* amorphous indium gallium zinc oxide with an atomic ratio of In:Ga:Zn = 10:1:1, O atom (bonded to 3 In and 1 Ga; 3.49 Å from the defect) at interstitial H (charge +1; as a hydroxyl; nearest metals Zn at 2.2 Å, In at 2.6 Å, In at 2.7 Å, In at 2.8 Å and In at 2.9 Å): r2SCAN (remark: such values missed their lab check; a learned potential made the glass) ¹⁷O C_Q -1.90 MHz, EFG asymmetry parameter η 0.69
* amorphous InGaZnO4 of low density (5.24 g/cm³), O atom (bonded to 1 In, 1 Ga and 1 Zn; to 2 In, 1 Ga and 1 Zn without the defect; 3.01 Å from the defect) at interstitial H (charge +1; as a hydroxyl; nearest metals Ga at 2.4 Å, Zn at 2.5 Å, In at 2.9 Å, Zn at 2.9 Å and Zn at 3.0 Å): HSE06 on r2SCAN geometries (remark: such values missed their lab check; a learned potential made the glass; includes a lasting rearrangement of the glass) ¹⁷O C_Q 3.10 MHz
* amorphous indium gallium zinc oxide with an atomic ratio of In:Ga:Zn = 2:1:1, O atom (bonded to 2 In and 2 Zn at 2.04 to 2.15 Å), quenched structure 4, no defects: r2SCAN with semicore states (remark: such values missed their lab check; a learned potential made the glass; the sign means little, as η is near 1) ¹⁷O C_Q -3.68 MHz
* amorphous indium gallium zinc oxide with an atomic ratio of In:Ga:Zn = 3:1:2, O atom (bonded to 3 In and 1 Zn; 3.46 Å from the defect) at interstitial H (charge -1; as H on metal; nearest metals Ga at 1.8 Å, In at 1.8 Å, Zn at 2.9 Å, In at 3.0 Å and In at 3.3 Å): r2SCAN (remark: such values missed their lab check; a learned potential made the glass; usually not the lowest form at this charge) ¹⁷O C_Q 3.36 MHz, EFG asymmetry parameter η 0.70
* amorphous Ga-Zn-O with Ga:Zn = 5:1, O atom (bonded to 3 Ga at 1.84 to 2.15 Å), quenched structure 1, no defects: r2SCAN with semicore states (remark: such values missed their lab check; a learned potential made the glass) ¹⁷O C_Q 5.91 MHz
* amorphous indium gallium zinc oxide with an atomic ratio of In:Ga:Zn = 4:2:3, O atom (bonded to 2 In and 2 Zn at 1.98 to 2.23 Å), quenched structure 5, no defects: r2SCAN (remark: such values missed their lab check; a learned potential made the glass; the sign means little, as η is near 1) ¹⁷O C_Q 2.15 MHz, EFG asymmetry parameter η 1
* amorphous indium gallium zinc oxide with an atomic ratio of In:Ga:Zn = 5:1:3, O atom (bonded to 2 In and 2 Zn; 3.25 Å from the defect) at interstitial H (charge -1; as H on metal; nearest metals In at 1.9 Å, In at 2.1 Å, Ga at 2.2 Å, Zn at 3.0 Å and Zn at 3.1 Å): LAK on r2SCAN geometries (remark: such values missed their lab check; a learned potential made the glass; usually not the lowest form at this charge) ¹⁷O C_Q -3.64 MHz
* amorphous Ga-Zn-O with Ga:Zn = 2:1, O atom (neighbours Ga at 1.81 Å (which has 4 O), Ga at 1.85 Å (4 O), Ga at 2.17 Å (4 O); 2.59 Å from the defect) at an O vacancy holding one H (charge -1; as H on metal; the missing O was bonded to 3 Ga; nearest metals Ga at 1.4 Å, Ga at 1.6 Å, Ga at 2.2 Å, Ga at 3.4 Å and Zn at 3.4 Å): r2SCAN (remark: such values missed their lab check; a learned potential made the glass; metals trap two of the electrons, and in HSE06 such forms are almost never as stable as charge +1) ¹⁷O C_Q -5.57 MHz, EFG asymmetry parameter η 0.84
* amorphous indium gallium zinc oxide with an atomic ratio of In:Ga:Zn = 3:1:1, O atom (bonded to 3 In and 1 Zn; 2.80 Å from the defect) at interstitial H (charge -1; as H on metal; nearest metals In at 1.8 Å, In at 2.2 Å, Ga at 2.9 Å, In at 3.0 Å and Zn at 3.7 Å): HSE06 on r2SCAN geometries (remark: such values missed their lab check; a learned potential made the glass; usually not the lowest form at this charge; includes a lasting rearrangement of the glass; the sign means little, as η is near 1) ¹⁷O C_Q 2.17 MHz
* amorphous In-Ga oxide (In:Ga = 1:1), O atom (bonded to 3 In and 1 Ga; 3.37 Å from the defect) at interstitial H (charge +1; as a hydroxyl; nearest metals Ga at 2.4 Å, Ga at 2.5 Å, In at 2.5 Å, In at 2.6 Å and Ga at 3.1 Å): r2SCAN (remark: such values missed their lab check; a learned potential made the glass) ¹⁷O C_Q -2.99 MHz, EFG asymmetry parameter η 0.60
* amorphous indium gallium zinc oxide with an atomic ratio of In:Ga:Zn = 1:1:2, O atom (bonded to 2 In and 2 Zn; 3.26 Å from the defect) at interstitial H (charge -1; as H on metal; nearest metals Ga at 1.6 Å, Zn at 1.9 Å, Zn at 2.3 Å, In at 3.0 Å and Zn at 3.2 Å): LAK on r2SCAN geometries (remark: such values missed their lab check; a learned potential made the glass; usually not the lowest form at this charge; includes a lasting rearrangement of the glass) ¹⁷O C_Q 2.21 MHz
* amorphous indium gallium zinc oxide with an atomic ratio of In:Ga:Zn = 1:2:1, O atom (bonded to 2 Ga and 1 Zn; 3.35 Å from the defect) at interstitial H (charge -1; as a hydroxyl; nearest metals Ga at 2.5 Å, Ga at 2.6 Å, Ga at 2.6 Å, In at 2.7 Å and Ga at 3.4 Å): r2SCAN (remark: such values missed their lab check; a learned potential made the glass; metals trap two of the electrons, and in HSE06 such forms are almost never as stable as charge +1; includes a lasting rearrangement of the glass) ¹⁷O C_Q -3.67 MHz, EFG asymmetry parameter η 0.24
* amorphous indium gallium zinc oxide with an atomic ratio of In:Ga:Zn = 4:1:1, O atom (bonded to 2 In and 1 Ga at 1.86 to 2.12 Å), quenched structure 1, no defects: r2SCAN (remark: such values missed their lab check; a learned potential made the glass) ¹⁷O C_Q 4.95 MHz, EFG asymmetry parameter η 0.12
* amorphous indium gallium zinc oxide with an atomic ratio of In:Ga:Zn = 2:1:2, O atom (bonded to 4 Zn; to 3 Zn without the defect; 3.45 Å from the defect) at an O vacancy (charge 0; the missing O was bonded to 2 In and 2 Zn; nearest metals In at 2.0 Å, In at 2.2 Å, Zn at 2.6 Å, Zn at 3.1 Å and In at 3.7 Å): HSE06 on r2SCAN geometries (remark: such values missed their lab check; a learned potential made the glass; it may ionize in a larger cell) ¹⁷O C_Q 4.17 MHz
* amorphous indium gallium zinc oxide with an atomic ratio of In:Ga:Zn = 5:1:6, O atom (bonded to 1 In and 3 Zn; 3.33 Å from the defect) at interstitial H (charge -1; as H on metal; nearest metals In at 1.9 Å, Zn at 1.9 Å, Zn at 3.0 Å, In at 3.1 Å and In at 3.3 Å): HSE06 on r2SCAN geometries (remark: such values missed their lab check; a learned potential made the glass; usually not the lowest form at this charge) ¹⁷O C_Q 4.10 MHz
* amorphous In-Zn-O with In:Zn = 1:5, O atom (bonded to 1 In and 3 Zn; to 4 Zn without the defect; 3.01 Å from the defect) at interstitial H (charge -1; as H on metal; nearest metals Zn at 1.6 Å, Zn at 1.7 Å, Zn at 2.4 Å, Zn at 2.6 Å and Zn at 3.1 Å): HSE06 on r2SCAN geometries (remark: such values missed their lab check; a learned potential made the glass; usually not the lowest form at this charge) ¹⁷O C_Q -1.30 MHz
* amorphous indium gallium zinc oxide with an atomic ratio of In:Ga:Zn = 1:3:6, O atom (bonded to 1 Ga and 3 Zn; 2.88 Å from the defect) at an O vacancy holding one H (charge +1; as H on metal; the missing O was bonded to 1 Ga and 2 Zn; nearest metals Ga at 1.8 Å, Zn at 1.9 Å, Zn at 2.3 Å, Zn at 2.6 Å and Ga at 3.3 Å): HSE06 on r2SCAN geometries (remark: such values missed their lab check; a learned potential made the glass) ¹⁷O C_Q -2.29 MHz
* amorphous indium gallium zinc oxide with an atomic ratio of In:Ga:Zn = 2:1:3, O atom (bonded to 2 In and 2 Zn; 2.81 Å from the defect) at interstitial H (charge -1; as a hydroxyl; nearest metals In at 2.5 Å, Zn at 2.7 Å, In at 2.8 Å, In at 2.8 Å and In at 3.1 Å): LAK on r2SCAN geometries (remark: such values missed their lab check; a learned potential made the glass; it may ionize in a larger cell; metals trap two of the electrons, and in HSE06 such forms are almost never as stable as charge +1; includes a lasting rearrangement of the glass) ¹⁷O C_Q -0.98 MHz
* amorphous In-Zn-O with In:Zn = 5:1, O atom (bonded to 4 In; 2.95 Å from the defect) at an O vacancy holding one H (charge +1; as H on metal; the missing O was bonded to 4 In and 1 Zn; nearest metals Zn at 1.9 Å, In at 2.4 Å, In at 2.6 Å, In at 2.8 Å and In at 2.8 Å): r2SCAN (remark: such values missed their lab check; a learned potential made the glass) ¹⁷O C_Q -1.70 MHz, EFG asymmetry parameter η 0.81
* amorphous-phase In₂O₃, O atom (bonded to 3 In; 3.16 Å from the defect) at an O vacancy (charge 0; the missing O was bonded to 3 In; nearest metals In at 1.8 Å, In at 1.8 Å, In at 2.5 Å, In at 3.4 Å and In at 3.7 Å): r2SCAN (remark: such values missed their lab check; a learned potential made the glass) ¹⁷O C_Q 5.74 MHz, EFG asymmetry parameter η 0.28
* amorphous indium gallium zinc oxide with an atomic ratio of In:Ga:Zn = 2:2:1, O atom (bonded to 3 In and 1 Zn; to 3 In without the defect; 3.26 Å from the defect) at interstitial H (charge +1; as a hydroxyl; nearest metals In at 2.4 Å, In at 2.6 Å, Ga at 2.7 Å, In at 3.1 Å and In at 3.3 Å): LAK on r2SCAN geometries (remark: such values missed their lab check; a learned potential made the glass; includes a lasting rearrangement of the glass) ¹⁷O C_Q -2.48 MHz
* amorphous Ga-Zn oxide (Ga:Zn = 1:2), O atom (bonded to 1 Ga and 3 Zn at 1.84 to 2.12 Å), defect-free, quenched sample 2: LAK on r2SCAN geometries (remark: such values missed their lab check; a learned potential made the glass) ¹⁷O C_Q -4.13 MHz